When holes in 3R-WSe2 (space group R3m) is calculated with r2SCAN + SOC (remark: The undoped crystal's own electrons and holes change the coefficient by 10 μV/K or more up to 10¹⁸ per cm³ at 900 K, and the second set's often at heavier doping and lower temperature too. Those values hang on the gap, and on giving electrons and holes the same relaxation time. r2SCAN usually makes a gap too narrow. HSE06 gives these bands a gap of 1.36 eV), the Seebeck coefficient S at T = 600 K and doping concentration 1e+18 cm⁻³ is 598 uV/K, the Seebeck coefficient S at T = 600 K and doping concentration 1e+19 cm⁻³ is 402 uV/K, the Seebeck coefficient S at T = 600 K and doping concentration 1e+20 cm⁻³ is 221 uV/K and the Seebeck coefficient S at T = 600 K and doping concentration 1e+21 cm⁻³ is 74 uV/K.
When n-type carriers in ordered Sr0.5Ca0.5MgSn (space group P3m1, no. 156) is calculated with r2SCAN + SOC (remark: The undoped crystal's own electrons and holes change the coefficient by 10 μV/K or more up to 10²⁰ per cm³ at 300 K, up to 10²⁰ at 600 K and up to 10²⁰ at 900 K, and the second set's often at heavier doping and lower temperature too. Those values hang on the overlap, and on giving electrons and holes the same relaxation time. r2SCAN can close a real gap. HSE06 gives these bands no gap), the Seebeck coefficient S at T = 600 K and doping concentration 1e+18 cm⁻³ is -42 uV/K, the Seebeck coefficient S at T = 600 K and doping concentration 1e+19 cm⁻³ is -43 uV/K, the Seebeck coefficient S at T = 600 K and doping concentration 1e+20 cm⁻³ is -48 uV/K and the Seebeck coefficient S at T = 600 K and doping concentration 1e+21 cm⁻³ is -45 uV/K.
When n-type carriers in Pd2La2O5 (space group P42/m, no. 84) is calculated with r2SCAN + SOC, the Seebeck coefficient S at T = 600 K and doping concentration 1e+18 cm⁻³ is -644 uV/K, the Seebeck coefficient S at T = 600 K and doping concentration 1e+19 cm⁻³ is -446 uV/K, the Seebeck coefficient S at T = 600 K and doping concentration 1e+20 cm⁻³ is -255 uV/K and the Seebeck coefficient S at T = 600 K and doping concentration 1e+21 cm⁻³ is -105 uV/K.
We ran r2SCAN + SOC on hole transport in In3AsSe3 (space group Pmn21, no. 31) (remark: The undoped crystal's own electrons and holes change the coefficient by 10 μV/K or more up to 10¹⁸ per cm³ at 600 K and up to 10¹⁹ at 900 K, and the second set's often at heavier doping and lower temperature too. Those values, of which some even have their sign reversed, hang on the gap, and on giving electrons and holes the same relaxation time. r2SCAN usually makes a gap too narrow. HSE06 gives these bands a gap of 1.01 eV) and found that its Seebeck coefficient S at T = 600 K and doping concentration 1e+18 cm⁻³ is 515 uV/K, its Seebeck coefficient S at T = 600 K and doping concentration 1e+19 cm⁻³ is 430 uV/K, its Seebeck coefficient S at T = 600 K and doping concentration 1e+20 cm⁻³ is 235 uV/K and its Seebeck coefficient S at T = 600 K and doping concentration 1e+21 cm⁻³ is 67 uV/K.